Computed values

| compound | symmetry | system | theory | remark | result |
|---|---|---|---|---|---|
| sinoite (disilicon dinitride oxide) | - | vacant Si site next to F incorporated on the O sublattice, charge -1, spin 1, about C1 symmetry, nucleus: N with 2 Si at 1.68 to 1.69 Å, with the most spin | HSE06 | - | isotropic hyperfine parameter A$_{iso}$ of ¹⁴N 24.9 MHz; axial part b of the ¹⁴N hyperfine interaction (A∥ = a$_{iso}$ + 2b) 18.5 MHz; ¹⁴N nuclear quadrupole coupling constant 5.34 MHz; quadrupolar asymmetry parameter η$_{Q}$ 0.65; net spin within the atom's Voronoi cell 0.794 electrons; s contribution to the site's PAW-sphere spin magnetisation 0.028 electrons |
| beta-silicon nitride | - | vacant N site next to Ge incorporated on the Si sublattice, charge -2, spin 1/2, on the N site with 3 Si at a mean 1.74 Å, about Cs symmetry, nucleus: N with 3 Si at 1.71 to 1.75 Å, 4.63 Å from the atom with the most spin, mean of 2 alike | DD-PBE0 on HSE06 geometries | - | isotropic hyperfine parameter A$_{iso}$ of ¹⁴N 2.22 MHz; axial part b of the ¹⁴N hyperfine interaction (A∥ = a$_{iso}$ + 2b) 0.18 MHz; ¹⁴N nuclear quadrupole coupling constant -2.13 MHz; net spin within the atom's Voronoi cell 0.005 electrons |
| wurtzite AlN | P63mc | vacancy of Al next to interstitial H, charge -1, spin 1/2, about Cs symmetry, nucleus: N with 3 Al at 1.87 Å, with the most spin | DD-PBE0 on HSE06 geometries | - | isotropic hyperfine parameter A$_{iso}$ of ¹⁴N 26.1 MHz; axial part b of the ¹⁴N hyperfine interaction (A∥ = a$_{iso}$ + 2b) 35.5 MHz; ¹⁴N nuclear quadrupole coupling constant 5.20 MHz; net spin within the atom's Voronoi cell 0.764 electrons |
| hexagonal gallium nitride | - | Sb incorporated on the Ga sublattice, charge +1, spin 1/2, about C3v symmetry, nucleus: N with 3 Ga at 1.97 Å and 1 Sb at 2.07 Å, 3.44 Å from the atom with the most spin, mean of 3 alike | r²SCAN on HSE06 geometries | in a test radical the isotropic part was over 25% off the all-electron value | isotropic hyperfine parameter A$_{iso}$ of ¹⁴N 67.8 MHz; axial part b of the ¹⁴N hyperfine interaction (A∥ = a$_{iso}$ + 2b) 6.80 MHz |